DFT results

At the r²SCAN level, BaReF6 [No. 166] (remark: doubtful) shows an electron effective mass m* of 4.17 m₀.
At the HSEsol level, MnOF [No. 92] (remark: not the ground state) shows a largest local spin magnetic moment μ_spin of 3.545 μ_B.
According to BEEF-vdW, CsNaHgBi [R3m] has an electronic DOS in a window of about ±0.2 eV centered on the Fermi energy of 1.066 states/eV per atom and a mean Fermi speed of 1.892 10⁵ m/s.
At the B3LYP level, ordered ZnTe0.375Se0.625 [No. 8] shows a computed band-gap energy of 2.06 eV.
At the r²SCAN+SOC level, Hf2Ta3Si4 [No. 14] shows a heat of formation of -0.81 eV per atom.
According to MACE-MPA-0 (machine-learned potential), Ca4AsSe2Cl [No. 139] has a modulus of rigidity (Hill average) of 28.53 GPa, a VRH-averaged elastic modulus E of 70.44 GPa, an elastic modulus C11 of 104.4 GPa, an elastic modulus C12 of 22.20 GPa, an elastic modulus C13 of 19.15 GPa and an elastic modulus C33 of 73.62 GPa.
At the GGA-PBEsol level, LaCoAs [No. 109] shows a K0 of 113 GPa.
According to MACE-MPA-0 (machine-learned potential), BaBiCuSe3 [Cmcm] has a K0 of 39 GPa.